r²SCAN+rVV10//rev-vdW-DF2 gives an adlayer of CHC on Al-terminated γ-TiAl(110) (1.37 nm² cell) (remark: not checked against measurements; the slab's lower magnetic state isn't used) an average formation energy per adsorbate with respect to CH$_4$ and H$_2$ gases, 0.7 adsorbates/nm² of 2.32 eV, an average formation energy per adsorbate with respect to CH$_4$ and H$_2$ gases, 2.9 adsorbates/nm² of 2.33 eV, an average formation energy per adsorbate with respect to CH$_4$ and H$_2$ gases, 4.4 adsorbates/nm² of 2.53 eV, an average formation energy per adsorbate with respect to CH$_4$ and H$_2$ gases, 5.8 adsorbates/nm² of 2.70 eV and an average formation energy per adsorbate with respect to CH$_4$ and H$_2$ gases, 7.3 adsorbates/nm² of 2.95 eV.

HSE06 on r²SCAN geometries gives an In atom (bonded to 5 O at 2.12 to 2.26 Å) in non-crystalline In–Ga–Zn oxide with [In]:[Ga]:[Zn] = 2:2:1 (defect-free, quenched sample 2) (remark: such values missed their lab check, which had only other elements; a learned potential made the glass) a C_Q (e²qQ/h) of ¹¹⁵In of 243 MHz.

transition-state theory on RPBE//r²SCAN+rVV10 gives the ligand transfer F* + TiCl4 → Cl* + TiFCl3, which hands Cl to the added Al atom (originally bonded to 5 F) on α-AlF$_3$(01-12) with a single AlF$_3$ ad-unit (1.92 nm² cell) (remark: r2SCAN+rVV10 missed its lab check on barriers; a higher saddle may lie on the way; a lower path may exist; the barrier may be largely the molecule's release from another site) a log10 of the pseudo-first-order rate constant in s⁻¹ per free site, from the gas at 1 Torr and 250 °C of -6.3 and a log10 of the pseudo-first-order rate constant in s⁻¹ per free site, from the gas at 1 Torr and 350 °C of -5.1.

transition-state theory on optB88-vdW//r²SCAN+rVV10 (no better than guessing on published processes) gives the initial uptake of HfCl4 after the inhibitor butanethiol (100 Pa; a layer with a one-molecule gap in each cell wherever it stays) on pristine TiC(100) against an amorphous SiO$_2$ surface carrying 4.1 OH groups per nm² (precursor at 10 Pa) (remark: r2SCAN+rVV10 missed its lab check on sticking probabilities; first steps on ideal surfaces, not a film's selectivity; one patch of a glass that a learned potential made; the slab has a lower form; this approach missed its lab check on selectivity) a log₁₀ of the uptake-rate ratio of TiC(100) to SiO$_2$ at 150 °C of 0.0, a log₁₀ of the uptake-rate ratio of TiC(100) to SiO$_2$ at 250 °C of 0.0 and a log₁₀ of the uptake-rate ratio of TiC(100) to SiO$_2$ at 350 °C of 0.1.

rev-vdW-DF2 gives atomic H on the Si-terminated tetragonal WSi2(112) surface (1.2 H atoms/nm², most stable site) (remark: this method missed its lab check on pure metals) an E$_{ads}$(H) vs. ½ H$_2$(g) (exothermic if < 0) of -0.61 eV.

detailed balance with unit sticking on r²SCAN+rVV10//rev-vdW-DF2 gives NO adsorbed on the Mo/N-terminated (001) surface of β-Mo$_2$N (remark: the same calculation in rev-vdW-DF2 missed its lab check on binding energies) a log10 k$_{des}$(200 °C) in s⁻¹ of -23.2, a log10 k$_{des}$(300 °C) in s⁻¹ of -16.1 and a log10 k$_{des}$(400 °C) in s⁻¹ of -11.2.

scalar-relativistic r²SCAN predicts that an isolated system of one neutral titanium atom and one neutral bismuth atom (lowest electronic state found, head-on collision, by centre-of-mass energy) (remark: not checked against measurements) has a closest-approach distance at 300 eV of 0.903 Å, a closest-approach distance at 1000 eV of 0.655 Å and a closest-approach distance at 3000 eV of 0.466 Å.

r2SCAN meta-GGA predicts that diffusion of the Ge$_{\mathrm{Ga}}$-V$_{\mathrm{Ga}}$ complex in GaN (path: the lowest for long-range travel within one plane, charge -2) (remark: a rival form or path lies close; not checked against measurements) has a lowest principal value of the elastic dipole difference, saddle point minus orientation-averaged ground state (positive = expansive) of -12.9 eV, an intermediate principal value of the saddle-point elastic dipole tensor relative to the orientation-averaged ground state (positive = expansive) of -5.9 eV and a maximum eigenvalue of the elastic dipole difference P$_{saddle}$ − ⟨P$_{gs}$⟩, with ⟨ ⟩ the average over orientations (positive = expansive) of 4.7 eV.

r²SCAN ΔSCF predicts that a defect pair of a H interstitial defect and a H interstitial defect in bixbyite O$_3$Y$_2$ (charge 0, atom: Y with 6 O at 2.23 to 2.36 Å and 1 H at 2.36 Å, 2.4 Å from the defect) (remark: such values missed their lab check, which had only other elements) has an Y 3d binding energy shift with respect to the corresponding site in the pristine bulk of 0.12 eV, an Y 3d XPS chemical shift vs. the mean of all yttrium sites in the defect-free crystal of 0.10 eV, an initial-state Y 3d binding-energy shift with respect to the corresponding site in the pristine crystal of 0.13 eV and a final-state relaxation contribution to the Y 3d BE shift from the perfect-lattice value at the same site of -0.01 eV.

LAK on r²SCAN geometries predicts that an In atom (neighbours O at 2.05, 2.07, 2.07 and 2.11 Å; nearest metal Zn at 2.94 Å; 3.15 Å from the defect) at interstitial H (charge 0; as H on metal; nearest metals Zn at 1.8 Å, Ga at 2.7 Å, Zn at 2.9 Å, In at 2.9 Å and In at 3.2 Å) in non-crystalline In–Ga–Zn oxide with [In]:[Ga]:[Zn] = 1:1:2 (remark: a learned potential made the glass; the structure isn't a minimum in HSE06; this form is never the stable one in HSE06) has a N$_s$↑ − N$_s$↓ in the atom's PAW sphere of -0.001 electrons, a p-electron spin moment of the atom within its PAW sphere of -0.002 electrons and a d-orbital spin population in the atom's PAW sphere of 0.000 electrons.

r²SCAN+rVV10//rev-vdW-DF2 gives the reaction Co(C2H5)Cl* + H* → CoCl* + C2H6* on Al/Co-terminated CoAl(110) (remark: this method puts whole depositions too far uphill; the energy of spin polarization is rev-vdW-DF2's; the program warned about an electronic state; the slab's lower magnetic state isn't used) a Δ$_r$E for separately adsorbed species of 0.13 eV.

ωB97M-V//r²SCAN+rVV10 gives the ligand transfer O* + SF4 → O-SF3* + F*, which hands F to a top Si atom (originally bonded to 4 O) on a-SiO$_2$ with 1.4 free OH/nm² (1.45 nm² cell) (remark: not checked against measurements; one patch of a glass that a learned potential made; the site is in a strained three-membered ring; the surface is metastable, as it has a lower form) an E$_{ads}$ of the reactant prior to reaction (more negative = stronger binding) of -0.49 eV.

HSE06 hybrid DFT predicts that a defect pair of N at the O position and Sn at the Ga position in GaInO$_4$Zn (space group P2/m, No. 10) (Ga and Zn ordered in rows, charge +1, spin 1/2, on the O site with 2 Ga and 2 Zn at a mean 2.03 Å, about C1 symmetry, nucleus: Zn with 3 O at 1.95 to 1.99 Å and 1 N at 1.98 Å, 1.98 Å from the atom with the most spin) (remark: the isotropic part lacks core polarization) has an isotropic hyperfine coupling constant of ⁶⁷Zn of -19.4 MHz and a ⁶⁷Zn anisotropic hyperfine constant b (A∥ = a + 2b) of -1.38 MHz.

r2SCAN meta-GGA gives a defect pair of C at the O position and W at the In position in c-In$_2$O$_3$ (charge +3, C1 symmetry, local vibrational mode: the 2nd highest of 2 found about its light atoms) (remark: its lab check passed, but had no case like this) a harm. freq. of 733 1/cm, a harmonic frequency with ¹³C substituted for ¹²C at the defect C atom of 720 1/cm and a harmonic wavenumber after ¹⁶O → ¹⁸O isotopic substitution of one oxygen atom 1.52 Å from the defect's carbon of 715 1/cm.

r²SCAN+rVV10 with HSE06 band edges + a polaron self-interaction correction gives Ag at the Cd position in hexagonal CdS (in the growth that favours it most, with chemical potentials relative to the elements of -0.12 eV for Ag and -1.49 eV for Cd) (remark: not checked against measurements) a formation energy (charge 0, Fermi level at VBM) of 0.94 eV.

r2SCAN meta-GGA gives Pd on Al's site in wurtzite AlN (space group P63mc) a nearest-neighbour distance d$_{NN}$ of Pd (neighbour: N), charge -1 of 2.15 Å, a displacement of Pd from the lattice site in charge state -1 of 0.07 Å, a nearest-neighbour distance d$_{NN}$ of Pd (neighbour: N), charge -2 of 2.16 Å, a displacement of Pd from the lattice site in charge state -2 of 0.33 Å, a nearest-neighbour distance d$_{NN}$ of Pd (neighbour: N), charge -3 of 2.18 Å and a displacement of Pd from the lattice site in charge state -3 of 0.39 Å.